Relaxed structures from a DFT study of Rh on Zn's site in MgZnO2 (Pmc21)

They can include metastable forms and reference structures, such as a clean host or a free molecule. Learned potentials proposed many of the starting structures, and made any amorphous part.

A periodic cell (Mg40O80RhZn39, charge +3), relaxed in r2SCAN with forces of up to 0.13 eV/Å left:
160
Lattice="13.0582 0 0 6.5291 5.614 -10.3053 6.5291 11.228 5.1527" pbc="T T T"
O 8.161 7.467 -9.418
Mg 6.521 4.522 -7.788
Mg 9.804 4.524 -7.786
Zn 11.606 7.554 -7.782
Zn 17.773 7.553 -7.781
Mg 9.882 10.332 -7.768
Mg 19.499 10.332 -7.77
Mg 13.067 4.631 -7.716
Mg 16.313 4.634 -7.713
Zn 14.685 7.471 -7.705
Mg 13.08 10.285 -7.704
Mg 16.3 10.283 -7.702
Rh 8.159 7.462 -7.381
O 6.543 6.55 -7.189
O 9.779 6.555 -7.19
O 21.221 9.315 -7.214
O 13.052 6.506 -7.082
O 16.324 6.509 -7.083
O 14.689 9.344 -7.12
O 11.425 9.357 -7.123
O 17.957 9.357 -7.123
O 19.593 12.139 -7.102
O 22.84 12.139 -7.102
O 13.062 12.159 -7.139
O 16.313 12.158 -7.139
O 8.162 7.486 -5.285
Mg 13.066 12.204 -5.154
Mg 16.317 12.201 -5.154
Zn 14.694 14.95 -5.201
Zn 17.968 14.976 -5.162
Zn 24.468 14.981 -5.164
Zn 4.879 3.723 -5.115
Zn 8.16 3.714 -5.129
Zn 11.442 3.721 -5.116
Zn 14.688 3.733 -5.126
Mg 6.459 6.526 -5.084
Mg 9.864 6.526 -5.085
Mg 13.075 6.551 -5.1
Mg 16.304 6.553 -5.1
Zn 11.463 9.37 -5.12
Zn 14.689 9.363 -5.125
Zn 17.926 9.37 -5.121
Mg 19.579 12.21 -5.129
Mg 22.863 12.212 -5.128
Zn 21.22 14.971 -5.131
Zn 8.167 9.45 -5
O 11.433 7.483 -4.56
O 14.689 7.484 -4.55
O 17.947 7.482 -4.561
O 13.07 15.917 -4.563
O 16.313 15.918 -4.56
O 6.534 4.689 -4.541
O 9.788 4.689 -4.543
O 13.06 4.684 -4.516
O 16.319 4.685 -4.517
O 9.808 10.313 -4.541
O 13.063 10.332 -4.54
O 16.32 10.328 -4.543
O 19.581 10.31 -4.542
O 11.438 13.106 -4.549
O 14.692 13.103 -4.548
O 17.945 13.102 -4.549
O 21.221 13.085 -4.545
O 19.584 15.924 -4.527
O 22.854 15.926 -4.525
Zn 11.434 1.85 -2.557
Zn 4.888 1.851 -2.554
Zn 8.162 1.858 -2.563
Zn 14.692 1.851 -2.58
Mg 6.527 4.619 -2.567
Mg 9.795 4.619 -2.568
Zn 11.465 7.492 -2.555
Zn 14.688 7.494 -2.562
Zn 17.917 7.493 -2.556
Mg 13.067 10.287 -2.557
Mg 16.317 10.285 -2.559
Mg 19.563 10.291 -2.55
Zn 11.432 13.093 -2.56
Zn 14.695 13.077 -2.562
Zn 17.962 13.09 -2.561
Zn 21.226 13.101 -2.558
Mg 13.07 4.632 -2.548
Mg 16.31 4.634 -2.548
Mg 9.823 10.292 -2.549
Zn 8.164 7.481 -2.123
O 4.892 3.741 -1.976
O 8.162 3.746 -1.966
O 11.429 3.739 -1.979
O 6.519 6.516 -1.993
O 9.806 6.514 -1.992
O 13.065 6.513 -1.974
O 16.315 6.515 -1.974
O 8.164 9.38 -2.024
O 11.434 9.361 -1.982
O 14.692 9.368 -1.981
O 17.951 9.362 -1.982
O 9.8 12.154 -1.963
O 13.06 12.159 -1.953
O 16.329 12.158 -1.955
O 19.591 12.152 -1.963
O 11.424 14.99 -1.956
O 14.692 14.997 -1.969
O 17.958 14.988 -1.956
O 21.22 14.976 -1.958
O 14.69 3.713 -1.916
Mg 3.267 0.949 0.049
Mg 6.542 0.937 -0.011
Mg 9.78 0.937 -0.009
Mg 13.055 0.949 0.048
Zn 4.907 3.741 -0.01
Zn 8.166 3.73 0.019
Zn 11.416 3.742 -0.014
Zn 14.691 3.752 0.039
Mg 6.485 6.534 0.029
Mg 9.837 6.534 0.031
Mg 13.071 6.576 -0.007
Mg 16.309 6.577 -0.007
Zn 11.441 9.356 0.018
Zn 14.693 9.355 0.01
Zn 17.941 9.356 0.018
Mg 9.8 12.189 0.007
Mg 13.059 12.177 0.023
Mg 16.325 12.177 0.02
Mg 19.585 12.188 0.006
Zn 8.162 9.411 0.051
O 8.161 7.465 0.488
O 8.161 1.848 0.622
O 4.903 1.855 0.603
O 11.419 1.855 0.603
O 3.268 4.689 0.601
O 6.525 4.674 0.629
O 9.801 4.674 0.632
O 13.055 4.688 0.6
O 11.442 7.465 0.597
O 14.69 7.468 0.605
O 17.939 7.465 0.597
O 9.804 10.316 0.608
O 13.063 10.303 0.61
O 16.32 10.304 0.61
O 19.578 10.315 0.609
O 11.426 13.081 0.615
O 14.692 13.083 0.604
O 17.958 13.079 0.613
O 21.221 13.077 0.604
Zn 8.158 7.487 2.529
Zn 4.891 7.501 2.586
Zn 11.424 7.501 2.586
Zn 14.686 7.505 2.588
Mg 9.802 10.289 2.589
Mg 13.065 10.271 2.579
Mg 16.313 10.272 2.578
Mg 19.579 10.289 2.589
O 8.161 9.359 3.125
O 11.429 9.372 3.166
O 14.689 9.368 3.188
O 17.95 9.373 3.165
O 13.056 12.142 3.185
O 16.325 12.142 3.186
O 9.776 12.153 3.243
O 19.604 12.154 3.243

A periodic cell (Mg40O80RhZn39, charge -1, atomic moments summing to 2 μB), relaxed in r2SCAN:
160
Lattice="13.0582 0 0 6.5291 5.614 -10.3053 6.5291 11.228 5.1527" pbc="T T T"
Mg 19.538 10.279 -7.752
Mg 9.826 4.555 -7.736
Mg 6.555 4.687 -7.729
Mg 13.055 4.653 -7.708
Mg 16.331 4.662 -7.72
Zn 11.46 7.5 -7.739
Zn 14.702 7.493 -7.734
Zn 17.946 7.504 -7.737
Mg 9.762 10.232 -7.746
Mg 13.044 10.281 -7.719
Mg 16.293 10.284 -7.738
Rh 8.562 7.286 -7.636
O 6.43 6.529 -7.143
O 13.103 6.533 -7.134
O 16.307 6.532 -7.128
O 11.427 9.377 -7.127
O 14.674 9.378 -7.138
O 17.907 9.391 -7.142
O 21.153 9.479 -7.146
O 22.848 12.128 -7.129
O 13.047 12.152 -7.118
O 16.302 12.152 -7.127
O 19.558 12.158 -7.128
O 10.19 6.262 -6.913
Zn 11.41 3.736 -5.152
Zn 4.91 3.755 -5.161
Mg 6.552 6.59 -5.205
Mg 13.054 6.575 -5.166
Mg 16.331 6.574 -5.162
Zn 8.155 9.327 -5.212
Zn 17.954 9.355 -5.157
Mg 16.315 12.172 -5.153
Mg 19.588 12.154 -5.159
Mg 22.843 12.158 -5.157
Zn 8.163 3.748 -5.145
Zn 14.685 3.745 -5.139
Zn 11.41 9.355 -5.141
Zn 14.68 9.355 -5.147
Mg 13.049 12.179 -5.146
Zn 14.683 14.972 -5.137
Zn 17.962 14.955 -5.142
Zn 21.214 14.957 -5.136
Zn 24.473 14.96 -5.136
Mg 9.838 6.53 -5.025
O 6.535 4.713 -4.555
O 13.044 4.7 -4.558
O 16.328 4.7 -4.56
O 14.694 7.474 -4.564
O 17.965 7.474 -4.562
O 11.412 13.072 -4.557
O 14.685 13.078 -4.56
O 17.954 13.062 -4.569
O 21.214 13.07 -4.56
O 13.045 15.907 -4.556
O 16.332 15.901 -4.555
O 9.79 4.645 -4.475
O 8.181 7.463 -4.531
O 11.458 7.494 -4.5
O 9.78 10.297 -4.533
O 13.052 10.311 -4.538
O 16.314 10.304 -4.542
O 19.583 10.293 -4.533
O 19.586 15.913 -4.537
O 22.841 15.918 -4.544
Zn 4.887 1.868 -2.553
Zn 8.153 1.863 -2.567
Zn 11.424 1.862 -2.559
Mg 6.52 4.667 -2.587
Mg 13.045 4.666 -2.581
Mg 16.316 4.664 -2.585
Zn 8.149 7.485 -2.556
Zn 14.683 7.475 -2.58
Zn 17.958 7.478 -2.585
Mg 19.592 10.249 -2.571
Mg 9.78 10.272 -2.568
Mg 13.048 10.263 -2.568
Mg 16.318 10.251 -2.572
Zn 17.974 13.03 -2.579
Zn 11.423 13.093 -2.564
Zn 14.683 13.067 -2.567
Zn 21.221 13.089 -2.565
Zn 14.677 1.878 -2.516
Mg 9.782 4.634 -2.523
Zn 11.43 7.495 -2.527
O 8.135 3.744 -1.976
O 11.426 3.746 -1.981
O 4.892 3.761 -1.997
O 14.681 3.783 -2.011
O 6.522 6.528 -1.953
O 9.79 6.524 -1.963
O 13.058 6.534 -1.957
O 16.322 6.538 -1.977
O 8.162 9.362 -1.955
O 11.413 9.381 -1.961
O 14.68 9.358 -1.982
O 17.954 9.358 -1.977
O 13.049 12.13 -1.961
O 16.319 12.117 -1.966
O 19.608 12.111 -1.95
O 14.693 14.942 -1.98
O 17.993 14.887 -1.985
O 11.439 14.973 -1.997
O 21.227 14.97 -1.98
O 9.792 12.141 -1.948
Mg 6.524 0.941 0.004
Mg 9.775 0.947 0
Mg 13.03 0.962 0.038
Zn 4.88 3.747 -0.004
Zn 8.135 3.746 0.009
Zn 11.419 3.749 0.005
Zn 14.669 3.772 0.007
Mg 6.519 6.568 0.011
Mg 9.781 6.577 0.009
Mg 13.047 6.589 0.009
Mg 16.318 6.581 -0.004
Zn 8.157 9.367 0.028
Zn 11.407 9.378 0.025
Zn 14.684 9.358 0.009
Zn 17.954 9.359 0.011
Mg 9.785 12.196 0.027
Mg 13.05 12.184 0.011
Mg 16.317 12.178 0.009
Mg 19.587 12.181 0.023
Mg 3.228 0.974 0.054
O 1.58 1.909 0.463
O 4.908 1.865 0.576
O 8.15 1.863 0.579
O 11.383 1.874 0.573
O 3.264 4.718 0.584
O 6.512 4.702 0.618
O 9.77 4.704 0.595
O 13.025 4.731 0.589
O 8.149 7.478 0.598
O 11.408 7.491 0.59
O 14.686 7.479 0.593
O 17.95 7.479 0.594
O 9.782 10.324 0.637
O 13.055 10.31 0.615
O 16.316 10.304 0.613
O 19.578 10.307 0.628
O 11.425 13.098 0.6
O 14.683 13.082 0.595
O 17.948 13.074 0.601
O 21.211 13.094 0.622
Zn 4.876 7.475 2.583
Zn 8.142 7.493 2.588
Zn 11.407 7.491 2.584
Zn 14.682 7.454 2.583
Mg 6.515 10.273 2.602
Mg 9.786 10.289 2.613
Mg 13.056 10.262 2.585
Mg 16.312 10.26 2.585
O 14.684 9.347 3.173
O 8.153 9.37 3.175
O 11.42 9.37 3.171
O 17.942 9.356 3.174
O 13.053 12.132 3.183
O 16.309 12.133 3.18
O 19.567 12.135 3.196
O 9.792 12.152 3.21

A periodic cell (Mg40O80RhZn39, atomic moments summing to 2.8 μB), relaxed in r2SCAN:
160
Lattice="13.0582 0 0 6.5291 5.614 -10.3053 6.5291 11.228 5.1527" pbc="T T T"
Mg 6.509 4.617 -7.738
Mg 9.812 4.616 -7.739
Mg 13.06 4.655 -7.73
Mg 16.32 4.654 -7.73
Rh 8.16 7.455 -7.68
Zn 11.462 7.495 -7.738
Zn 14.69 7.491 -7.735
Zn 17.912 7.495 -7.738
Mg 9.813 10.307 -7.735
Mg 13.06 10.279 -7.73
Mg 16.317 10.28 -7.73
Mg 19.565 10.306 -7.734
O 6.382 6.452 -7.078
O 9.936 6.45 -7.077
O 13.077 6.529 -7.129
O 16.3 6.527 -7.127
O 11.427 9.374 -7.141
O 14.689 9.373 -7.143
O 17.949 9.374 -7.141
O 21.218 9.505 -7.101
O 13.057 12.148 -7.125
O 16.315 12.149 -7.126
O 19.572 12.169 -7.123
O 22.859 12.171 -7.123
Zn 4.893 3.743 -5.159
Zn 8.161 3.746 -5.152
Zn 11.428 3.744 -5.159
Zn 14.691 3.748 -5.155
Mg 13.06 6.573 -5.159
Mg 16.318 6.573 -5.157
Mg 13.059 12.186 -5.152
Mg 16.32 12.187 -5.152
Mg 19.585 12.185 -5.15
Mg 22.851 12.185 -5.151
Zn 14.686 14.975 -5.158
Zn 17.954 14.97 -5.155
Zn 24.477 14.971 -5.155
Mg 6.505 6.553 -5.124
Mg 9.814 6.552 -5.122
Zn 8.157 9.372 -5.131
Zn 11.422 9.36 -5.146
Zn 14.686 9.36 -5.149
Zn 17.949 9.36 -5.146
Zn 21.216 14.971 -5.149
O 13.056 4.701 -4.558
O 16.325 4.701 -4.556
O 8.16 7.467 -4.592
O 11.435 7.482 -4.553
O 14.689 7.479 -4.565
O 17.942 7.483 -4.553
O 11.427 13.088 -4.565
O 14.69 13.094 -4.562
O 17.952 13.088 -4.564
O 21.219 13.087 -4.561
O 13.054 15.922 -4.554
O 16.321 15.922 -4.555
O 19.584 15.925 -4.552
O 22.849 15.925 -4.552
O 6.527 4.681 -4.536
O 9.794 4.68 -4.535
O 9.797 10.314 -4.537
O 13.057 10.314 -4.549
O 16.317 10.315 -4.549
O 19.576 10.313 -4.537
Zn 4.905 1.872 -2.582
Zn 8.165 1.869 -2.576
Zn 11.428 1.872 -2.582
Zn 14.694 1.873 -2.564
Mg 6.528 4.648 -2.57
Mg 9.794 4.648 -2.568
Mg 13.056 4.662 -2.587
Mg 16.324 4.662 -2.585
Zn 8.157 7.476 -2.587
Zn 11.428 7.489 -2.569
Zn 14.685 7.484 -2.578
Zn 17.945 7.488 -2.57
Mg 9.795 10.266 -2.568
Mg 13.06 10.269 -2.577
Mg 16.321 10.269 -2.577
Mg 19.587 10.266 -2.568
Zn 11.421 13.072 -2.574
Zn 14.695 13.089 -2.57
Zn 17.967 13.074 -2.573
Zn 21.224 13.092 -2.568
O 8.161 3.75 -1.983
O 4.892 3.752 -1.989
O 11.43 3.752 -1.988
O 14.69 3.766 -2.006
O 6.526 6.528 -1.984
O 9.79 6.529 -1.984
O 13.056 6.531 -1.973
O 16.317 6.532 -1.972
O 8.162 9.352 -1.996
O 11.429 9.368 -1.983
O 14.691 9.365 -1.987
O 17.952 9.368 -1.984
O 9.79 12.133 -1.965
O 13.063 12.139 -1.973
O 16.325 12.139 -1.972
O 19.597 12.134 -1.966
O 11.409 14.95 -1.993
O 14.69 14.977 -1.991
O 17.971 14.951 -1.993
O 21.219 14.975 -1.991
Mg 3.28 0.947 -0.024
Mg 13.045 0.947 -0.022
Mg 6.533 0.955 -0.005
Mg 9.791 0.954 -0.005
Zn 4.897 3.749 -0.001
Zn 8.165 3.747 0.003
Zn 11.431 3.748 0
Zn 14.692 3.765 -0.014
Mg 6.529 6.571 -0.009
Mg 9.794 6.572 -0.008
Mg 13.059 6.576 -0.003
Mg 16.322 6.578 -0.002
Zn 8.167 9.356 -0.003
Zn 11.433 9.36 0.005
Zn 14.696 9.36 0.004
Zn 17.958 9.36 0.005
Mg 9.794 12.185 0.007
Mg 13.062 12.183 -0.001
Mg 16.326 12.183 0
Mg 19.594 12.185 0.005
O 1.633 1.865 0.459
O 4.902 1.864 0.581
O 8.162 1.864 0.582
O 11.423 1.864 0.581
O 3.268 4.705 0.601
O 6.531 4.7 0.601
O 9.797 4.701 0.601
O 13.058 4.705 0.602
O 8.161 7.472 0.582
O 11.423 7.476 0.584
O 14.69 7.477 0.591
O 17.959 7.476 0.585
O 9.796 10.307 0.597
O 13.063 10.311 0.605
O 16.326 10.311 0.605
O 19.594 10.307 0.596
O 11.431 13.087 0.583
O 14.694 13.088 0.586
O 17.958 13.088 0.583
O 21.223 13.094 0.593
Zn 4.903 7.494 2.577
Zn 8.155 7.484 2.573
Zn 11.411 7.492 2.575
Zn 14.685 7.489 2.582
Mg 6.53 10.271 2.566
Mg 9.792 10.27 2.567
Mg 13.058 10.274 2.577
Mg 16.323 10.274 2.577
O 8.161 9.367 3.157
O 11.423 9.372 3.161
O 14.69 9.372 3.167
O 17.957 9.374 3.161
O 9.805 12.14 3.158
O 13.062 12.146 3.177
O 16.325 12.146 3.177
O 19.582 12.139 3.16

A periodic cell (Mg40O80RhZn39, charge +2, atomic moments summing to 1 μB), relaxed in r2SCAN with forces of up to 0.18 eV/Å left:
160
Lattice="13.0582 0 0 6.5291 5.614 -10.3053 6.5291 11.228 5.1527" pbc="T T T"
O 8.196 7.479 -9.44
Mg 9.822 4.508 -7.778
Mg 6.541 4.594 -7.752
Zn 11.543 7.508 -7.76
Zn 17.844 7.548 -7.762
Mg 19.48 10.338 -7.768
Mg 13.072 4.634 -7.707
Mg 16.325 4.647 -7.708
Zn 14.692 7.475 -7.707
Mg 9.807 10.319 -7.747
Mg 13.036 10.269 -7.701
Mg 16.278 10.283 -7.707
Rh 8.25 7.47 -7.375
O 9.881 6.409 -7.179
O 6.534 6.59 -7.189
O 21.125 9.404 -7.191
O 13.066 6.51 -7.088
O 16.335 6.523 -7.092
O 11.379 9.346 -7.128
O 14.663 9.353 -7.121
O 17.922 9.379 -7.122
O 13.049 12.148 -7.129
O 22.834 12.148 -7.101
O 16.303 12.157 -7.131
O 19.574 12.159 -7.104
O 8.213 7.489 -5.266
Zn 14.686 14.954 -5.176
Zn 4.889 3.734 -5.116
Zn 8.165 3.723 -5.132
Zn 11.449 3.718 -5.118
Zn 14.696 3.736 -5.121
Mg 9.893 6.492 -5.143
Mg 6.49 6.552 -5.138
Mg 13.085 6.555 -5.111
Mg 16.324 6.561 -5.113
Zn 11.429 9.357 -5.129
Zn 14.682 9.364 -5.13
Zn 17.928 9.371 -5.13
Zn 8.148 9.462 -5.08
Mg 13.058 12.193 -5.147
Mg 16.311 12.197 -5.147
Mg 19.58 12.204 -5.132
Mg 22.858 12.211 -5.129
Zn 17.975 14.967 -5.15
Zn 21.224 14.973 -5.125
Zn 24.48 14.98 -5.142
O 11.442 7.472 -4.558
O 17.966 7.483 -4.558
O 16.32 15.899 -4.565
O 6.541 4.71 -4.55
O 9.799 4.67 -4.528
O 13.067 4.687 -4.514
O 16.325 4.692 -4.515
O 14.702 7.483 -4.549
O 9.791 10.319 -4.54
O 13.045 10.317 -4.54
O 16.313 10.323 -4.534
O 19.57 10.317 -4.527
O 11.434 13.102 -4.544
O 14.684 13.093 -4.545
O 17.945 13.09 -4.549
O 21.218 13.088 -4.542
O 13.071 15.927 -4.544
O 19.588 15.924 -4.523
O 22.857 15.928 -4.522
Zn 8.162 1.864 -2.558
Zn 14.695 1.863 -2.558
Mg 6.527 4.639 -2.575
Mg 9.792 4.63 -2.562
Zn 11.457 7.492 -2.564
Zn 14.693 7.492 -2.563
Zn 17.93 7.491 -2.562
Mg 9.812 10.294 -2.558
Mg 13.059 10.28 -2.558
Mg 16.317 10.279 -2.555
Mg 19.568 10.285 -2.55
Zn 11.437 13.104 -2.556
Zn 14.691 13.077 -2.557
Zn 17.965 13.071 -2.562
Zn 21.227 13.1 -2.554
Zn 4.888 1.861 -2.544
Zn 11.439 1.857 -2.544
Mg 13.07 4.641 -2.541
Mg 16.312 4.643 -2.543
Zn 8.171 7.493 -2.173
O 11.427 3.748 -1.978
O 4.897 3.753 -1.976
O 8.155 3.753 -1.969
O 6.531 6.528 -1.979
O 9.804 6.521 -1.977
O 13.064 6.523 -1.971
O 16.322 6.524 -1.967
O 8.165 9.385 -1.998
O 11.424 9.363 -1.98
O 14.687 9.367 -1.978
O 17.952 9.361 -1.975
O 13.058 12.149 -1.95
O 19.599 12.143 -1.951
O 9.805 12.155 -1.955
O 17.982 14.95 -1.956
O 11.439 15 -1.958
O 14.694 14.981 -1.97
O 21.232 14.976 -1.955
O 14.691 3.727 -1.911
O 16.325 12.148 -1.949
Mg 6.545 0.942 0
Mg 9.796 0.946 0.002
Zn 4.897 3.742 0
Zn 8.155 3.732 0.018
Zn 11.41 3.744 -0.008
Mg 6.493 6.541 0.037
Mg 9.826 6.543 0.036
Mg 13.066 6.579 -0.004
Mg 16.311 6.574 0.003
Zn 11.436 9.361 0.018
Zn 14.692 9.358 0.013
Zn 17.945 9.36 0.022
Mg 9.803 12.193 0.016
Mg 13.06 12.181 0.024
Mg 16.326 12.181 0.026
Mg 19.593 12.187 0.017
Mg 3.273 0.944 0.07
Mg 13.084 0.968 0.078
Zn 14.684 3.741 0.062
Zn 8.164 9.406 0.059
O 8.16 7.471 0.523
O 4.912 1.857 0.599
O 8.169 1.85 0.616
O 11.43 1.863 0.599
O 3.263 4.694 0.611
O 6.52 4.679 0.632
O 9.788 4.681 0.627
O 13.042 4.698 0.592
O 11.436 7.473 0.598
O 14.689 7.473 0.605
O 17.941 7.472 0.602
O 9.805 10.321 0.625
O 13.062 10.307 0.616
O 16.32 10.306 0.62
O 19.58 10.316 0.627
O 11.43 13.09 0.618
O 14.692 13.085 0.608
O 17.964 13.073 0.622
O 21.226 13.082 0.618
Zn 4.884 7.498 2.593
Zn 8.145 7.488 2.556
Zn 11.411 7.503 2.59
Zn 14.676 7.501 2.592
Mg 9.796 10.291 2.607
Mg 13.064 10.274 2.586
Mg 16.317 10.274 2.591
Mg 19.58 10.296 2.61
O 8.157 9.362 3.143
O 11.428 9.376 3.172
O 14.69 9.371 3.191
O 17.952 9.373 3.179
O 13.057 12.145 3.19
O 16.325 12.146 3.192
O 9.782 12.156 3.252
O 19.609 12.161 3.26

A periodic cell (Mg16O32RhZn15, charge +1, atomic moments summing to 1.9 μB), relaxed in r2SCAN with forces of up to 0.19 eV/Å left:
64
Lattice="-6.5291 5.614 5.1527 -6.5291 5.614 -5.1527 -6.5291 -5.614 5.1527" pbc="T T T"
Mg -6.561 4.544 -2.631
Mg -9.807 4.636 -2.556
O -8.189 3.709 -1.986
O -4.909 3.741 -1.984
O -9.829 6.508 -1.97
Mg -6.557 0.944 -0.004
Mg -3.283 0.941 -0.007
Mg -9.838 0.951 0.048
Zn -11.454 3.748 0.012
Zn -8.165 3.725 -0.006
Zn -4.912 3.732 0.007
Mg -9.831 6.567 -0.005
Zn -11.441 9.324 -0.009
O -8.193 1.847 0.575
O -4.918 1.843 0.571
O -13.083 4.682 0.579
O -9.81 4.679 0.563
O -6.547 4.664 0.636
O -11.452 7.459 0.605
O -13.075 10.286 0.567
O -11.484 1.868 0.824
Mg -9.798 -1.021 2.541
Zn -14.785 1.864 2.545
Mg -13.1 4.684 2.54
Mg -9.743 4.694 2.523
Mg -6.544 -0.964 2.593
Zn -8.122 1.875 2.551
Zn -4.914 1.853 2.555
Mg -16.337 4.64 2.601
Mg -6.525 4.639 2.608
Zn -14.727 7.446 2.596
Zn -11.438 7.464 2.59
Rh -11.503 1.863 2.88
O -11.404 3.873 3.138
O -8.167 -1.884 3.16
O -4.915 -1.92 3.16
O -13.196 0.792 3.156
O -9.7 0.844 3.164
O -6.53 0.906 3.182
O -14.686 3.727 3.16
O -8.173 3.742 3.162
O -4.9 3.722 3.164
O -16.395 6.531 3.194
O -13.083 6.525 3.181
O -9.792 6.531 3.176
Zn -8.192 -1.885 5.141
Mg -9.756 0.901 5.137
Zn -8.189 3.719 5.147
Mg -6.558 -4.677 5.176
Mg -13.155 0.88 5.156
Mg -6.548 0.954 5.151
Zn -14.703 3.734 5.155
Zn -11.435 3.832 5.166
O -11.465 1.848 5.424
O -8.182 -3.764 5.729
O -14.722 1.849 5.742
O -16.346 4.682 5.732
O -9.81 -0.938 5.78
O -8.183 1.846 5.76
O -13.078 4.686 5.77
O -9.799 4.687 5.776
Zn -14.694 1.861 7.733
Zn -11.443 1.855 7.655
O -13.032 0.924 8.328

A periodic cell (Mg16O32RhZn15, charge -1, atomic moments summing to 2 μB), relaxed in r2SCAN:
64
Lattice="-6.5291 5.614 5.1527 -6.5291 5.614 -5.1527 -6.5291 -5.614 5.1527" pbc="T T T"
Mg -6.547 4.647 -2.597
Mg -9.781 4.707 -2.567
O -8.182 3.731 -2.016
O -4.9 3.74 -2.023
O -9.843 6.586 -2.009
Mg -9.757 0.959 -0.062
Mg -9.781 6.629 -0.051
Mg -6.518 0.965 -0.036
Mg -3.27 0.953 -0.035
Zn -11.392 3.791 -0.016
Zn -8.139 3.773 -0.037
Zn -4.896 3.757 -0.038
Zn -11.426 9.375 -0.015
O -11.423 1.851 0.252
O -8.136 1.881 0.528
O -4.894 1.873 0.544
O -9.758 4.767 0.534
O -13.055 4.728 0.572
O -6.508 4.697 0.603
O -11.43 7.49 0.564
O -13.061 10.307 0.58
Rh -11.233 2.132 2.382
Zn -8.242 1.92 2.521
Zn -4.932 1.893 2.536
Mg -13.086 4.707 2.549
Mg -9.789 4.653 2.516
Zn -14.709 7.491 2.544
Mg -9.792 -0.969 2.553
Mg -6.549 -0.91 2.576
Zn -14.675 1.869 2.555
Mg -6.521 4.667 2.558
Zn -11.421 7.467 2.555
O -8.155 -1.862 3.149
O -4.902 -1.806 3.125
O -6.557 0.969 3.143
O -14.695 3.77 3.139
O -16.314 6.509 3.118
O -9.777 6.543 3.145
O -13.08 6.57 3.149
O -13.268 0.794 3.239
O -9.685 0.828 3.232
O -8.146 3.792 3.153
O -4.899 3.768 3.151
O -11.446 4.039 3.285
Mg -6.562 -4.667 5.124
Zn -8.159 -1.856 5.131
Mg -13.06 0.967 5.129
Mg -6.54 0.99 5.107
Zn -14.674 3.763 5.128
Zn -8.175 3.755 5.132
Mg -9.807 0.96 5.16
Zn -11.427 3.761 5.21
O -8.178 -3.737 5.705
O -9.796 -0.924 5.744
O -14.689 1.899 5.733
O -8.168 1.876 5.717
O -16.317 4.709 5.73
O -11.433 1.873 5.767
O -13.078 4.73 5.767
O -9.774 4.719 5.775
Mg -9.8 -0.97 7.701
Zn -14.687 1.876 7.71
Zn -11.439 1.893 7.787
O -13.081 0.91 8.3

A periodic cell (Mg16O32RhZn15, charge +3), relaxed in HSE06 with forces of up to 0.20 eV/Å left:
64
Lattice="-6.5291 5.614 5.1527 -6.5291 5.614 -5.1527 -6.5291 -5.614 5.1527" pbc="T T T"
Mg -6.521 4.513 -2.64
Mg -9.781 4.659 -2.548
O -4.896 3.75 -1.955
O -8.156 3.753 -1.981
O -9.785 6.522 -1.95
Mg -6.516 0.947 -0.002
Mg -3.277 0.947 -0.002
Zn -8.143 3.744 -0.007
Zn -4.897 3.723 0.038
Mg -13.048 6.584 0.022
Mg -9.803 6.584 0.022
Zn -11.426 9.332 -0.02
Mg -13.082 0.936 0.089
Mg -9.769 0.935 0.088
Zn -11.425 3.786 0.069
O -4.897 1.845 0.606
O -8.146 1.863 0.587
O -13.069 4.691 0.584
O -9.781 4.691 0.584
O -6.525 4.699 0.629
O -11.425 7.478 0.616
O -13.058 10.289 0.587
O -11.425 1.855 0.871
Mg -9.802 -1.101 2.513
Zn -14.876 1.96 2.505
Zn -7.978 1.959 2.506
Mg -13.154 4.714 2.517
Mg -9.697 4.715 2.517
Mg -6.541 -0.955 2.605
Zn -4.897 1.859 2.58
Mg -16.342 4.662 2.611
Mg -6.51 4.662 2.611
Zn -14.683 7.485 2.602
Zn -11.425 7.471 2.59
Rh -11.429 1.847 2.909
O -13.003 0.943 3.075
O -9.851 0.944 3.075
O -11.425 3.665 3.05
O -8.166 -1.861 3.171
O -4.896 -1.872 3.196
O -6.537 0.908 3.202
O -14.686 3.75 3.177
O -8.166 3.75 3.177
O -4.896 3.733 3.164
O -16.338 6.548 3.229
O -13.056 6.52 3.184
O -9.794 6.52 3.184
O -11.424 1.868 4.963
Zn -8.179 -1.87 5.146
Mg -13.126 0.906 5.19
Mg -9.724 0.906 5.191
Zn -14.689 3.732 5.164
Zn -8.162 3.732 5.164
Zn -11.426 3.825 5.268
O -8.176 -3.751 5.739
O -16.322 4.675 5.74
O -9.797 -0.916 5.782
O -14.681 1.857 5.763
O -8.17 1.857 5.763
O -13.053 4.678 5.77
O -9.798 4.678 5.77
Zn -14.697 1.872 7.755
Zn -11.426 1.873 8.086
O -13.042 0.933 8.382
